Calculated properties

1. amorphous multicomponent oxide with In, Ga and Zn cations in a mole ratio of 1:3:6, Zn atom (neighbours O at 1.92, 2.00 and 2.45 Å; H at 1.61 Å; nearest metal Zn at 2.75 Å; 1.61 Å from the defect) at an O vacancy with one H 2.5 Å away (charge -1; as H on metal; the missing O was bonded to 1 Ga and 2 Zn; the metals nearest to the vacant site are Zn at 1.3 Å, Ga at 1.7 Å, Ga at 2.8 Å, Zn at 2.9 Å and Zn at 3.4 Å): LAK ΔSCF on r2SCAN geometries (remark: not checked against measurements; a learned potential made the glass; metals trap two of the electrons, and in HSE06 such forms are almost never as stable as charge +1; without the cell's charged background, about 0.2 eV higher per unit of positive charge) core-level Zn 2p binding-energy shift (relative to its element's mean in the defect-free film) 0.41 eV
2. amorphous gallium-zinc oxide (2:1 Ga:Zn), Zn atom (neighbours O at 1.93, 1.96 and 2.00 Å; H at 1.65 Å; nearest metal Ga at 2.81 Å; 1.65 Å from the defect) at interstitial H (charge -1; as H on metal; nearest metals Zn at 1.7 Å, Ga at 1.7 Å, Ga at 2.8 Å, Ga at 3.0 Å and Ga at 3.4 Å): HSE06 ΔSCF on r2SCAN geometries (remark: not checked against measurements; a learned potential made the glass; usually not the lowest form at this charge; without the cell's charged background, about 0.2 eV higher per unit of positive charge) core-level Zn 2p binding-energy shift (relative to its element's mean in the defect-free film) 0.77 eV
3. amorphous Ga-Zn oxide (Ga:Zn = 1:2), Zn atom (with a share of the trapped electrons; neighbours O at 1.96 and 1.96 Å; nearest metal Zn at 2.37 Å; 4.57 Å from the defect) at interstitial H (charge -1; as a hydroxyl; nearest metals Zn at 2.4 Å, Zn at 2.4 Å, Ga at 2.5 Å, Zn at 2.9 Å and Zn at 3.1 Å): LAK ΔSCF on r2SCAN geometries (remark: not checked against measurements; a learned potential made the glass; metals trap two of the electrons, and in HSE06 such forms are almost never as stable as charge +1; includes a lasting rearrangement of the glass; without the cell's charged background, about 0.2 eV higher per unit of positive charge) core-level Zn 2p binding-energy shift (relative to its element's mean in the defect-free film) 0.54 eV
4. amorphous gallium-zinc oxide (1:5 Ga:Zn), Zn atom (neighbours O at 1.94, 1.97, 2.01 and 2.03 Å; nearest metal Zn at 2.81 Å), defect-free, quenched sample 5: HSE06 ΔSCF on r2SCAN geometries (remark: not checked against measurements; a learned potential made the glass) core-level Zn 2p binding-energy shift (relative to its element's mean in the defect-free film) 0.14 eV